First-principles data

Crystal & Symmetry & System & Functional & Result & experimental value \\
\hline
MgGd$_{2}$Ge$_{2}$ & P4/mbm & - & DFT (r2SCAN) & calculated density 7.00 g/cm^3; cohesive energy (E$_{coh}$) 4.34 eV atom⁻¹; total DOS at the Fermi energy 0.25 per eV per atom & - \\
NiMoO3F & Cc & - & r2SCAN+U & calculated density 5.54 g/cm^3 & - \\
Co$_{2}$CeSi$_{2}$ & I4/mmm & spin-unpolarized & DFT (r2SCAN) & calculated density 6.98 g/cm^3; cohesive energy (E$_{coh}$) 5.23 eV atom⁻¹; total DOS at the Fermi energy 0.956 per eV per atom & - \\
Cs2KMnO4 & P21/m & - & r2SCAN+U & calculated density 4.12 g/cm^3 & - \\
NaAlS$_{2}$O$_{8}$ & C2/m & - & DFT (r2SCAN) & calculated density 2.89 g/cm^3; E$_{hull}$ (compound itself excluded from the hull) -5 meV per atom; cohesive energy (E$_{coh}$) 4.79 eV atom⁻¹ & density 2.85 g/cm³ (monoclinic) \\
InKIBr & P4/mmm & - & DFT-PBE & calculated density 3.62 g/cm^3; E$_{hull}$ (compound itself excluded from the hull) 22 meV per atom; cohesive energy (E$_{coh}$) 2.57 eV atom⁻¹ & - \\
NiYBC & P4/nmm & - & r2SCAN+rVV10 & calculated density 5.92 g/cm^3; E$_{hull}$ (compound itself excluded from the hull) -27 meV per atom; cohesive energy (E$_{coh}$) 6.44 eV atom⁻¹; total DOS at the Fermi energy 0.16 per eV per atom & - \\
In$_{2}$NaCsTe$_{4}$ & I422 & - & r2SCAN+rVV10 & calculated density 5.25 g/cm^3; E$_{hull}$ (compound itself excluded from the hull) 36 meV per atom; cohesive energy (E$_{coh}$) 2.94 eV atom⁻¹ & - \\
CrO$_{2}$H$_{2}$ & I4$_{1}$22 & - & DFT (r2SCAN) & calculated density 2.85 g/cm^3; E$_{hull}$ (compound itself excluded from the hull) 273 meV per atom; cohesive energy (E$_{coh}$) 4.04 eV atom⁻¹ & - \\
PtDyP & P$\bar{6}$m2 & - & DFT-PBE & calculated density 11.23 g/cm^3; E$_{hull}$ (compound itself excluded from the hull) -82 meV per atom; total DOS at the Fermi energy 0.39 per eV per atom & - \\
phoenicochroite (CrPb$_{2}$O$_{5}$) & - & - & DFT (r2SCAN) & calculated density 6.98 g/cm^3; E$_{hull}$ (compound itself excluded from the hull) -30 meV per atom; cohesive energy (E$_{coh}$) 4.59 eV atom⁻¹ & density 7.01 g/cm³ (phoenicochroite) \\
vlasovite (ZrNa$_{2}$Si$_{4}$O$_{11}$) & C2/c & - & DFT (r2SCAN) & calculated density 2.99 g/cm^3; E$_{hull}$ (compound itself excluded from the hull) -5 meV per atom; cohesive energy (E$_{coh}$) 6.22 eV atom⁻¹ & density 2.97 g/cm³ (vlasovite) \\